Calculated properties

Compound; Symmetry; Case; Method; Remark; Result
otherwise H-covered Si(110); -; band of the Si-H stretch of SiH bonded to three Si (3 modes per cell) beside the reacting site before the step SiHCl3(g) → SiHCl2* + Cl* (at two bonded surface atoms (bare Si and bare Si)), 1.3 nm² cell; r2SCAN+rVV10; not checked against measurements; integrated IR absorption intensity per cell, polarised along the surface normal 26 km/mol
amorphous Ga-Zn mixed oxide with a molar Ga-to-Zn ratio of 2:1; -; O atom (neighbours Ga at 1.85 Å (which has 4 O), Ga at 1.86 Å (4 O), Zn at 1.99 Å (4 O)), sample 8, generated by quenching, no defect introduced, smeared by 1 eV, energy axis anchored to the peak position measured for ZnO; r2SCAN with a full core hole; "such values missed their lab check; a learned potential made the glass"; "oxygen K-edge XAS onset (0.25 Mb cross-section threshold) 532.44 eV; intensity-weighted mean energy of the O K-edge absorption (528–548 eV) 538.65 eV; energy of the 1st of 3 peaks in the oxygen K-edge X-ray absorption spectrum 534.1 eV; energy of the 2nd of 3 maxima in the oxygen K-edge X-ray absorption spectrum 538.4 eV; photon energy at the 3rd of 3 O K-edge absorption maxima 540.3 eV"
a-In-Ga-Sn-O (In:Ga:Sn = 1:1:1) containing an H_i defect; -; H in a hydroxyl, charge state q = -1, hydroxyl O attached to Ga at 1.92 Å and to In at 2.22 Å, next O 2.51 Å from this H; r2SCAN meta-GGA; "a learned potential made the glass; this method's wavenumbers just missed their lab check"; "harmonic ν(O-H) 3692 cm⁻¹; O–H bond distance 0.970 Å; Bader charge of H 0.59 e"
zinc-blende InP; F-43m; C on P's site next to P on In's site, in its lowest form at each charge; DD-r2SCAN; -; "relaxation volume in charge state 0 -35.6 Å^3; lowest (most negative or least positive) strain derivative of the formation energy among defect orientations, (001) biaxial tension, q = 0 121 meV/%; largest (most positive or least negative) strain derivative of the formation energy among defect orientations, (001) biaxial tension, q = 0 155 meV/%; strain derivative of the defect formation energy for uniaxial stress along [110] (tensile strain positive), charge state 0, minimum over defect orientations 40 meV/%; strain derivative of the defect formation energy for uniaxial stress along [110] (tensile strain positive), charge state 0, maximum over defect orientations 104 meV/%"
zircon-type HfSiO4; -; Sc(Hf) defect, overall spin moment 1 μB when the defect charge is 0, 0 μB when it is -1; r2SCAN meta-GGA; "the same atoms are lower as another defect; depends on the cell's size; such values missed their lab check"; "ħΩ (charge 0, 0/-1 configuration coordinate) 31 meV; Franck–Condon energy E_FC in final charge state -1, from the ground-state geometry of initial charge state 0 0.33 eV; S (q = -1, from the q = 0 geometry) 4.0; ħΩ (charge -1, 0/-1 configuration coordinate) 37 meV; PL FWHM (0 K, electron capture, initial charge 0) 0.41 eV"
AlN(10-10) with 1 ML OH atop surface Al and 1 ML H atop surface N (one per site); -; band of the symmetric C-H stretch of CH3 bonded to Si (3 modes per cell) at the reacting site after the step O-H* + SiMe3(NMe2) → O-SiMe3* + HNMe2, 0.9 nm² surface cell; DFT (PBEsol); "not checked against measurements; the product may have lower forms; rough, from few k-points"; infrared band strength per cell, summed over the two in-plane axes 29 km/mol
corundum (Al2O3); -; Os(Al) defect, charge +1, spin 1, about C1 symmetry, nucleus: O with 3 Al at 1.85 to 2.00 Å and 1 Os at 1.98 Å, 1.98 Å from the atom with the most spin; r2SCAN on HSE06 geometries; not fully relaxed; "eQV_zz/h at the ¹⁷O nucleus -3.60 MHz; atomic spin population (Voronoi partitioning) 0.080 electrons"
one Bi atom on free-standing monolayer 1H-MoSe2 with O in place of one Se of the upper face; -; where it lands from above, in a periodic sheet of 81 atoms; r2SCAN+rVV10; -; "HOMO energy relative to the vacuum level on the atom's side -5.13 eV; ε_LUMO relative to E_vac on the atom's side -4.07 eV"
4H-SiC; P6_3mc; vanadium substituting for silicon complexed with boron substituting for silicon, 4H polytype, charge -1, spin 1/2, on the hexagonal site of Si and the quasi-cubic site of Si, about C1 symmetry, nucleus: V with 4 C at 1.95 to 2.02 Å, part of the defect and with the most spin; HSE06 hybrid DFT; "not checked against measurements; the sign means little, as η is near 1"; "⁵¹V quadrupolar coupling constant -6.24 MHz; η 0.91"
substitutional B on the Si site with added H near the SiO2/4H-SiC{0001} interface; -; in the 4H-SiC, 3.7 Å away from interface 1 with SiO2, Si face (0001); r2SCAN meta-GGA; "one site in one model; this method missed its lab check"; "r(C-H) at charge 0 1.101 Å; C-H stretch harmonic vibrational frequency in the 0 charge state 2926 cm⁻¹; anharmonic C-H stretch wavenumber, charge state 0 2793 cm⁻¹; harmonic C-D stretching-mode wavenumber in the 0 charge state 2148 cm⁻¹; anharmonic C-D LVM wavenumber, q = 0 2075 cm⁻¹"
ZrB2; P6/mmm; Os(i) diffusion; PBEsol on r2SCAN geometries; "not checked against measurements; may not be converged with the cell's size"; solution energy at the highest saddle point, relative to bulk Os 12.87 eV
a-InGaZnO (In:Ga:Zn = 4:2:3); -; "O atom (bonded to 2 In and 1 Zn; 2.97 Å from the defect) at an O vacancy (charge 0; the missing O was bonded to 1 In, 1 Ga and 2 Zn; nearest metals Ga at 1.5 Å, Zn at 1.7 Å, Zn at 2.1 Å, In at 2.4 Å and Zn at 3.4 Å)"; LAK on r2SCAN geometries; "such values missed their lab check; a learned potential made the glass"; NQCC C_Q for ¹⁷O 4.90 MHz